1. PbSnO3 (R3c), neutral Pb-on-Sn antisite, 30-atom cell, from the pure elements: PBEsol formation energy 2.65 eV